{"formula": "Ca2 F1 Ga2 Ge1 In1 O12 Si2", "sg": "P21/m", "xc": "DFT-r2SCAN", "bulk modulus [GPa]": 118}
{"formula": "Cs2 Ge1 Pb1", "sg": "C2", "case": "temperature: 300", "xc": "r²SCAN+rVV10", "c-axis lattice thermal conductivity at 300 K from the Boltzmann transport equation with r2SCAN [W/m·K]": 0.22}